{"compound": "NH adsorbed on Rh(111) precovered with 13.9 F per nm²", "system": "1.01 nm² cell", "method": "RPBE//rev-vdW-DF2", "remark": "the same calculation in rev-vdW-DF2 missed its lab check on clean surfaces", "E_form using NH3 gas and H2 gas as references [eV]": 2.23, "coverage-induced change in adsorption energy from the clean surface (positive if weaker) [eV]": 1.97}
{"compound": "CNH* on Ru(0001)", "method": "r2SCAN+rVV10//rev-vdW-DF2", "remark": "the same calculation in rev-vdW-DF2 missed its lab check", "ΔE_form with CH4, NH3 and H2 gases as the energy reference [eV]": 1.40}
{"compound": "one added water molecule (whole or as two hydroxyls) in amorphous InGaZnO4 of low density (4.75 g/cm³)", "system": "at a site beside a void where it rests at charge 0 as two hydroxyls, with O bonded to Zn at 2.03 Å, Zn at 2.07 Å, In at 2.20 Å, and O bonded to Zn at 1.95 Å, In at 2.19 Å, Fermi level at the conduction band minimum, against water vapour", "method": "HSE06", "remark": "a learned potential made the glass; not checked against measurements, and a related check on crystals missed; without dispersion; one site in one model; includes a lasting rearrangement of the glass", "defect formation energy, q = 0 [eV]": -1.44}
{"compound": "SiH* on Mo(111)", "method": "rev-vdW-DF2", "remark": "this method missed its lab check", "E_form using SiH4 gas and H2 gas as references [eV]": -2.01}